1. an isolated pair of neutral He and Sn atoms, lowest electronic state found: scalar-relativistic r2SCAN HOMO energy at 0.8 Å -5.48 eV, HOMO energy at 0.9 Å -5.22 eV, HOMO energy at 1 Å -5.04 eV, HOMO energy at 1.1 Å -4.90 eV, HOMO energy at 1.2 Å -4.78 eV, HOMO energy at 1.3 Å -4.68 eV
2. bare silicon (001) surface with a 2×1 reconstruction, band of the antisymmetric Sn-H stretch of SnH3 bonded to Si (one mode per cell) at the reacting site after the step SnH4(g) → SnH3* + H* (at the two atoms of one dimer (bare Si and bare Si)), in-plane cell area of 2.4 nm²: r2SCAN+rVV10 (remark: not checked against measurements; this method's intensities are noisy on Si and Ge, and weak ones by twofold or more; the product may have lower forms) integrated IR absorption intensity per cell, polarised along the surface normal 8.1 km/mol
3. F⁻ formation from gaseous ReO₂F by electron-induced ion-pair dissociation, leaving ReO₂⁺: PBE0-D3(BJ)//ωB97X-D3(BJ) (remark: not checked against measurements; a ground state's spin is unsure) 0 K thermochemical threshold energy 11.92 eV
4. Ru (0001), bare, butanoic acid adsorbed, supercell area 1.01 nm², p_gas = 10 Pa: transition-state theory on optB88-vdW//r2SCAN+rVV10 (remark: not checked against measurements) log10 of the equilibrium fractional coverage by the intact molecule at 250 °C, ignoring reactions -2.8
5. the reaction Co(iPr-dad)2(g) + 2 SiH4(g) → CoSi2(s) + 8/3 CH3CCH(g) + 2 CH3CN(g) + C2H4(g) + 2 HCN(g) + 26/3 H2(g), iPr-dad: 1,4-diisopropyl-1,4-diazabutadiene: ωB97M-V with measured sublimation enthalpies and rev-vdW-DF2's formation energy of the solid (remark: this method missed its lab check) 298 K reaction enthalpy 8.68 eV
6. molybdenite (MoS₂) (P6₃/mmc), fluorine incorporated on the sulfur sublattice complexed with interstitial hydrogen, 2H phase, experimental lattice parameters, 0 charge state, Cs symmetry: DFT-r2SCAN H–Mo bond length at the defect 1.640 Å, F–H bond length at the defect 1.732 Å, net spin magnetic moment 0 Bohr magnetons
7. Al3Sc (Pm-3m), free-standing 1.02 nm thick (100) film, 5 atomic layers, both faces Al-terminated, with 6 N atoms/nm² adsorbed in an ordered layer on the top face: PBEsol on rescaled r2SCAN geometries (remark: this method missed its lab check on elements' work functions) (Φ_top + Φ_bottom)/2 4.32 eV
8. W (110), bare, reaction [C4H7O]* + HfCp(NMe2)3 → NMe2* + [C4H7O]Hf(C5H5)(NMe2)2* (HfCp(NMe2)3 = (cyclopentadienyl)tris(dimethylamido)hafnium) at a full inhibitor layer of butanal (bound by butanal → C4H7O* + ½ H2; 4.0 per nm²), A = 1.48 nm² per cell: r2SCAN+rVV10 (remark: not checked against measurements; from a constrained structure, not a true saddle) energy of the transition state with respect to the separated reactants 3.73 eV, surface reaction barrier starting from the adsorbed state 4.43 eV
9. m-HfO₂, barium incorporated on the hafnium sublattice, spin-polarized, total moment 1 μB at charge state -1 and 0 μB at charge state -2: HISS (remark: one charge is never the lowest (negative U); this method missed its lab check) charge-state transition level (-1/-2) referenced to the VBM 2.00 eV, charge-state transition level (-1/-2) under the CBM 4.58 eV
10. IrSi thermal ALD (IrCl(CO)₃ → Si₃H₈ pulse sequence) on IrSi(011) (Si-terminated, b < a < c), doses: 10 Pa for 2 s then 100 Pa for 10 s, with 5 s purges: a mean-field microkinetic model on optB88-vdW//rev-vdW-DF2 (worse than guessing on published processes) (remark: this model missed its lab check; growth from the precursor alone may be false; the model has no sink for the precursor's carbon, so any that stays limits growth; some by-products' volatility is assumed; unlimited, CVD-like growth from an endless supply of gas, off the film's composition; the amount may depend on the film's assumed reach) net number of Ir atoms deposited per unit area per cycle at 400 °C 64 atoms/nm², net number of Si atoms deposited per unit area per cycle at 400 °C 110 atoms/nm²
11. lead-doped tetragonal HfO₂ (space group P42/nmc) with Pb on 9.38% of its cation sites and compensating vacancies on 4.69% of its O sites, stress-free, Hf₂₉Pb₃O₆₁ SQS supercell, one configuration: r2SCAN+rVV10 (remark: the tetragonal cell is distorted, and is tetragonal only on average) effective coordination number of Pb 6.0, d_mean(Pb), bond length 2.438 Å, effective coordination number of Hf 6.6, d_mean(Hf), bond length 2.133 Å, effective coordination number of O 3.3, d_mean(O), bond length 2.141 Å
12. β-Si₃N₄, selenium incorporated on the nitrogen sublattice, at the 2c position, 3 × Si at ⟨d⟩ = 1.73 Å: DFT-HSE06 (remark: this method missed its lab check) q_max (stable charge states) 2 e, minimum stable charge state -1 e